First-principles data

With r2SCAN+rVV10, we obtain for a C atom (bonded to 2 H, C and S) of intact adsorbed BuSH on dehydrated amorphous SiO₂ surface exposing strained silicon atoms and bearing 1.4 free OH groups per square nanometer (coverage 0.69 per nm²) (remark: one small patch, and a learned potential made the glass; the surface is metastable, as it has a lower form) a bond length C-H of 1.09 Å, a bond length C-C of 1.52 Å, a bond length C-S of 1.83 Å and a height above the adsorbate-free surface's top heavy atom of 0.6 Å.